Calculated properties

formula  space group  theory  energy relative to the P21/c order [meV/atom]
SnGeSe$_{2}$  P2$_{1}$/m  rev-vdW-DF2  8.905